Simulation summary

| Crystal | Space group | Functional | Remark | Result | experimental value |
|---|---|---|---|---|---|
| hexagonal MoWTe4 | P-6m2 | DFT-PBE | doubtful | direction-averaged optical dielectric constant 16.39 | - |
| In3Al3SbP2As3 | P31m | DFT-PBE | doubtful | direction-averaged optical dielectric constant 11.53; direction-averaged n(0) 3.396 | - |
| monoclinic Cd3Br5Cl | Cm | PBE+D3(BJ) | - | direction-averaged optical dielectric constant 4.019; direction-averaged n(0) 2.005 | - |
| Cu2InGaO4 | P-3m1 | DFT-PBEsol | doubtful | direction-averaged optical dielectric constant 5.712 | - |
| orthorhombic AlB2P3 | Cmc21 | DFT-PBE | doubtful | direction-averaged optical dielectric constant 9.902 | - |
| cubic Zn3MgO4 | Pm-3m | DFT-PBE | - | direction-averaged optical dielectric constant 4.916; direction-averaged n(0) 2.217; n_e − n_o 0.000 | - |
| CaMgF4 | P4/mmm | DFT (LDA) | - | direction-averaged optical dielectric constant 2.259; direction-averaged n(0) 1.503; n_e − n_o 0.007 | - |
| K2H4PN | Pm | DFT-PBE | - | direction-averaged optical dielectric constant 2.775; direction-averaged n(0) 1.666 | - |
| monoclinic HZO | P21 | DFT-PBEsol | - | direction-averaged optical dielectric constant 5.104; direction-averaged n(0) 2.259 | - |
| MgZn5O6 | P31m | DFT-PBE | doubtful | direction-averaged optical dielectric constant 4.590; direction-averaged n(0) 2.143 | - |
| ZrTiO4 | I-4m2 | DFT-PBE | - | direction-averaged optical dielectric constant 5.591; direction-averaged n(0) 2.365; n_e − n_o -0.156 | ZrTiO4 (Pbcn): refractive index = 2.2 (film, at 500 nm) |
| orthorhombic Zr3HfO8 | Amm2 | DFT-r2SCAN | - | direction-averaged optical dielectric constant 4.988; direction-averaged n(0) 2.233 | - |